First-principles data

Calculations on AlB2-type ZrB₂ with rev-vdW-DF2 yield a lowest zone-center optical phonon frequency (negative if imaginary) of 451.9 cm⁻¹.
Calculations on Pt₂Mo (Immm, orthorhombic) (biaxially strained by -1.6% in the (100) plane) with r2SCAN yield a lowest zone-center optical phonon frequency (negative if imaginary) of 113.9 cm⁻¹.
Calculations on La2Al2O2Se3S (Pmc21) (on the lattice of La2Ga2O2Se3S) with PBEsol yield a lowest zone-center optical phonon frequency (negative if imaginary) of 62.43 cm⁻¹.
With PBEsol, we obtain for AuCaSb (P6₃mc, hexagonal) (+2.4% uniaxial strain parallel to [11̄00]) a lowest zone-center optical phonon frequency (negative if imaginary) of 52.60 cm⁻¹.
With PBEsol, we obtain for ordered Mg₂Ta₀.₅Nb₀.₅N₃ (Cm, monoclinic) (at 10 GPa) a lowest zone-center optical phonon frequency (negative if imaginary) of 144.5 cm⁻¹, an average ε∞ of 6.548 and an orientationally averaged refractive index in the long-wavelength limit of 2.559.
With HSE06, we obtain for antiperovskite La3InO (Pm-3m) (+1.5% uniaxial strain along [110]) a lowest zone-center optical phonon frequency (negative if imaginary) of 82.19 cm⁻¹.
Calculations on TiMnCoSn (F-43m) (+3% biaxial strain in the (001) plane, other dimensions held) with PET-OMat-S (machine-learned potential) yield a lowest zone-center optical phonon frequency (negative if imaginary) of 187.2 cm⁻¹.
With r2SCAN, we obtain for NiAs-type BaO (P6₃/mmc, hexagonal) a lowest zone-center optical phonon frequency (negative if imaginary) of 79.17 cm⁻¹, an average ε∞ of 4.179, an orientationally averaged refractive index in the long-wavelength limit of 2.044 and a birefringence Δn (ne − no) of 0.046. When BaO (Fm-3m) is measured, the refractive index is 1.98 (at 589.3 nm, 293 K). When BaO (rocksalt, Fm-3m) is measured, the electronic permittivity is 3.83.
With PET-OMat-S (machine-learned potential), we obtain for Bi₂OSe₂ (Cmc2₁, orthorhombic) a lowest zone-center optical phonon frequency (negative if imaginary) of 34.44 cm⁻¹, an average lattice thermal conductivity at 300 K of 0.733 W/(m K) and a κl,avg (300 K, no isotope scattering) of 0.734 W/(m K).
With PBEsol, we obtain for Ru₂MnAs (Fm3̄m, cubic) a lowest zone-center optical phonon frequency (negative if imaginary) of 183.2 cm⁻¹.
Calculations on ZnAu2Al (Cm) with PET-OMAD-S (machine-learned potential) yield a lowest zone-center optical phonon frequency (negative if imaginary) of 76.05 cm⁻¹.
With r2SCAN+D3(BJ), we obtain for PdO2 (R-3m) a lowest zone-center optical phonon frequency (negative if imaginary) of 510.3 cm⁻¹.
Calculations on ordered CsCaAs₀.₅P₀.₅ (P4mm, tetragonal) with PBEsol yield a lowest zone-center optical phonon frequency (negative if imaginary) of 45.06 cm⁻¹, an average ε∞ of 6.179, an average lattice thermal conductivity at 300 K of 1.311 W/(m K), an in-plane (⊥ c) lattice thermal conductivity at 300 K of 1.620 W/(m K), a lattice contribution to the c-axis thermal conductivity at 300 K of 0.694 W/(m K) and a κl,avg (300 K, no isotope scattering) of 1.323 W/(m K).
Calculations on ZnNi₂Pd (P4/mmm, tetragonal) with PBEsol yield a lowest zone-center optical phonon frequency (negative if imaginary) of 139.8 cm⁻¹.
With LDA, we obtain for CdI2-type SiS₂ a lowest zone-center optical phonon frequency (negative if imaginary) of 235.9 cm⁻¹.
Calculations on In5P2AsSb2 (R3m) with r2SCAN yield a lowest zone-center optical phonon frequency (negative if imaginary) of 28.37 cm⁻¹.